Calculated properties

Task: estimate the r²SCAN result for SrNi2Ge (space group P63/mmc).
Answer: bulk modulus 81 GPa

Q: What does r2SCAN+rVV10 give for MnHfI6 (space group P-31c)?
A: The bulk modulus is 15 GPa.